Computed values

## trigonal ZrV₃S₅Te₃ (P3m1)
rev-vdW-DF2 results
magnetic moment per atom: 0.18 Bohr magnetons per atom

## tetragonal Ta₂Co₉Ni (P4/mmm)
LDA results
magnetic moment per atom: 0.71 Bohr magnetons per atom

## rhombohedral Co₂CrGaO₆ (R3), under biaxial strain of +1.6% in the (0001) plane, other dimensions fixed
PBEsol results
magnetic moment per atom: 0.30 Bohr magnetons per atom

## tetragonal Tl₂MnSiS₄ (I-42m), at the lattice parameters of Tl₂MnSiSe₄
r²SCAN+rVV10 results
magnetic moment per atom: 0.00 Bohr magnetons per atom

## trigonal Fe₂In₃ (P-3m1), biaxial ε_∥ = +1%, (0001) plane
HSE06 results
magnetic moment per atom: 1.03 Bohr magnetons per atom

## FeCo4Cu3 (Pmmm), +3% biaxial strain in the (100) plane
PBEsol+SOC results
magnetic moment per atom: 1.16 Bohr magnetons per atom

## orthorhombic FeNi₅ (Pmmm)
WC results
magnetic moment per atom: 0.94 Bohr magnetons per atom

## cubic VAl₄ (Im-3m)
LDA results
magnetic moment per atom: 0.17 Bohr magnetons per atom